TlSb2O4Br (space group P4/mmm) | DFT-PBEsol (remark: without LO-TO splitting) | highest zone-center phonon frequency: 510 cm⁻¹
InSc2Mg (space group P4/mmm) | DFT-r2SCAN (remark: without LO-TO splitting) | highest zone-center phonon frequency: 270 cm⁻¹
Ga2ScN3 (space group Imm2) | DFT-PBEsol (remark: without LO-TO splitting) | highest zone-center phonon frequency: 635 cm⁻¹
Hg3S2Se (space group Pmn2_1) | PET-OMAD-S (machine-learned potential) (remark: without LO-TO splitting) | highest zone-center phonon frequency: 269 cm⁻¹
InTi2 (space group Cmcm) | DFT-r2SCAN (remark: without LO-TO splitting) | highest zone-center phonon frequency: 271 cm⁻¹
ZnFe2Y3 (space group P4/mmm) | DFT-PBEsol (remark: without LO-TO splitting) | highest zone-center phonon frequency: 181 cm⁻¹
Sn2Pb3MgS6 (space group P3m1), with the lattice vectors of MgPb3Sn2Se6 | PET-OMAD-S (machine-learned potential) (remark: without LO-TO splitting) | highest zone-center phonon frequency: 272 cm⁻¹
VAg3Te4 (space group P-43m) | DFT-r2SCAN (remark: without LO-TO splitting) | highest zone-center phonon frequency: 261 cm⁻¹
HfNbMo2 (space group P4/mmm) | DFT-HSE06 (remark: without LO-TO splitting) | highest zone-center phonon frequency: 250 cm⁻¹
In5PSb4 (space group R3m), +3% biaxial strain in the (0001) plane | MACE-MPA-0 (machine-learned potential) (remark: without LO-TO splitting) | highest zone-center phonon frequency: 269 cm⁻¹
Zn5Pb (space group R32) | SevenNet-0 (machine-learned potential) (remark: without LO-TO splitting) | highest zone-center phonon frequency: 159 cm⁻¹
Pd2B (space group Pnnm) | PET-OMat-S (machine-learned potential) (remark: without LO-TO splitting) | highest zone-center phonon frequency: 564 cm⁻¹